Simulation summary

DFT-PBE gives a (11-20)-oriented ordered Ta0.25Nb0.75N surface in #187 (slab thickness = 7.4 Å) a density of states within about 0.2 eV of the Fermi level of 0.497 states/eV per atom.